First-principles data

According to rev-vdW-DF2, Rh_6 on low-temperature (α) cristobalite SiO2(101), 4.9 F·nm⁻² (lowest total energy among the structures sampled, no cluster-surface reaction) (remark: the same calculation in r2SCAN+rVV10 missed its lab check; an atom lies within the surface; rests on an intact structure that is metastable against reacting with the surface) has an energy to detach one atom as an isolated adatom of 3.03 eV.